{"formula": "tetragonal AgAlSiSe4", "sg": "I-4, no. 82", "xc": "r²SCAN", "calculated VBM–CBM gap [eV]": 2.31}
{"formula": "Pd9Au2Ag", "sg": "P4/mmm", "case": "neutral N interstitial, 24-atom cell", "xc": "r²SCAN", "maximum change in position of a host atom [Å]": 0.197}
{"formula": "monoclinic Sr2HfBiO6", "sg": "P21/c, no. 14", "case": "(010) surface, 8.9 Å thick film", "xc": "r2SCAN+rVV10", "remark": "doubtful: a missing or small moment may come from starting with too little spin, or none", "work function Φ [eV]": 5.51}
{"formula": "Rb2KCu3As2", "sg": "R-3m", "xc": "HSE06", "G_Hill [GPa]": 7.99, "aggregate Young's modulus Y (VRH) [GPa]": 21.58, "C11 [GPa]": 38.09, "C12 [GPa]": 11.74, "C13 [GPa]": 18.13, "C33 [GPa]": 47.58}
{"formula": "orthorhombic TaCo5", "sg": "Cmmm, no. 65", "case": "(100) surface, 7.1 Å thick film", "xc": "HSE06", "remark": "doubtful: it includes the strain energy of another functional's geometry", "surface energy per unit area [J/m2]": 1.80}
{"formula": "rhombohedral Sc4Pd2NiZn", "sg": "R-3m, no. 166", "case": "(11-20) surface, 11.5 Å thick film", "xc": "HSE06", "work function Φ [eV]": 3.52}
{"formula": "VFe4AlSi2", "sg": "R-3m", "case": "(11-20) surface, 7.8 Å film", "xc": "PBEsol", "remark": "doubtful", "work function Φ [eV]": 4.91}
{"formula": "tetragonal Ti2Rh8Zn3InGa2", "sg": "I4/mmm, no. 139", "xc": "PBEsol", "average volume per atom [Å^3/atom]": 13.8}
{"formula": "BaAs2Te2Se6", "sg": "P-1", "case": "(110) surface, 13.0 Å film", "xc": "HSE06", "nearest-neighbor distance averaged over all atoms [Å]": 2.522, "vertical distance between the film's topmost and bottommost nuclei [Å]": 11.79, "minimum distance between any two atoms [Å]": 2.362}
{"formula": "FeGe2", "sg": "I4/mcm", "case": "Pb substituting for Ge, 1 in 16", "xc": "PBEsol+DMFT", "maximum long-time d-shell magnetic moment in the paramagnetic phase [μB]": 1.048, "highest instantaneous on-site magnetic moment of the d electrons [μB]": 1.956}
{"formula": "tetragonal MnCo7", "sg": "P4/mmm, no. 123", "case": "neutral Mn vacancy defect, supercell of 32 atoms", "xc": "r²SCAN", "density of states within about 0.4 eV of the Fermi energy [states/eV per atom]": 0.726, "spin polarization near the Fermi level [%]": -62.08, "total spin magnetic moment of the cell [μB]": 62.05, "maximum local spin moment [μB]": 3.623}
{"formula": "Cu3AsS4", "sg": "P-43m", "case": "Si substituting for S, 1 in 16", "xc": "LDA", "substitution energy [eV]": 1.76}